Simulation summary

At the PBEsol level, a neutral P-on-Al antisite defect (PAl) in InGa3Al2P6 [P-4m2] (cell size N_atoms = 24) shows a mean outward shift of the defect site's first shell of neighbours of -0.001 Å and a largest shift of a host atom of 0.036 Å.
At the r2SCAN level, a neutral La monovacancy (VLa) in LaYAl6 [P-6m2] (cell size N_atoms = 48) shows a mean outward shift of the defect site's first shell of neighbours of -0.224 Å and a largest shift of a host atom of 0.309 Å.
According to PBEsol, a neutral Na monovacancy (VNa) in Na3SbO3 [I-43m] (cell size N_atoms = 28) has a mean outward shift of the defect site's first shell of neighbours of 0.133 Å and a largest shift of a host atom of 0.275 Å.
At the r2SCAN level, a neutral Lu monovacancy (v_Lu) in zircon-type lutetium orthovanadate [I41/amd] (cell size N_atoms = 36) shows a mean outward shift of the defect site's first shell of neighbours of 0.083 Å and a largest shift of a host atom of 0.141 Å.
At the PBE level, a neutral Si monovacancy (VSi) in disilicon dinitride oxide (Si2N2O) [Cmc21] (cell size N_atoms = 30) shows a mean outward shift of the defect site's first shell of neighbours of 0.133 Å and a largest shift of a host atom of 0.305 Å.
At the PBE level, a neutral Ga vacancy (site 1 of 2) in Ga2AlP3 [P3m1] (24-atom cell) shows a mean outward shift of the defect site's first shell of neighbours of -0.051 Å and a largest shift of a host atom of 0.054 Å.
According to r2SCAN, a neutral Hf monovacancy (VHf) (site 4 of 4) in Hf2CN [P2/m] (cell size N_atoms = 24) has a mean outward shift of the defect site's first shell of neighbours of 0.092 Å and a largest shift of a host atom of 0.123 Å.
According to PBEsol, a neutral O monovacancy (VO) (site 2 of 2) in lanthanum aluminate (LaAlO3) [Imma] (cell size N_atoms = 40) has a mean outward shift of the defect site's first shell of neighbours of 0.000 Å and a largest shift of a host atom of 0.052 Å.
At the PBEsol level, a neutral Si monovacancy (VSi) (site 1 of 2) in SnSi6Ge7 [R3] (cell size N_atoms = 28) shows a mean outward shift of the defect site's first shell of neighbours of -0.342 Å and a largest shift of a host atom of 0.580 Å.
According to LDA, a neutral Pt-on-vanadium antisite defect (Pt_V) in VPt2Si3 [Pmc21] (cell size N_atoms = 24) has a mean outward shift of the defect site's first shell of neighbours of 0.035 Å and a largest shift of a host atom of 0.201 Å.
According to PBEsol, a neutral C monovacancy (VC) (site 4 of 5) in SnSi4C5 [R3m] (cell size N_atoms = 40) has a mean outward shift of the defect site's first shell of neighbours of -0.063 Å and a largest shift of a host atom of 0.119 Å.
At the PBEsol level, a neutral Y-on-Ta antisite (site 2 of 2) in YScTa2O8 [P2] (24-atom cell) shows a mean outward shift of the defect site's first shell of neighbours of 0.196 Å and a largest shift of a host atom of 0.321 Å.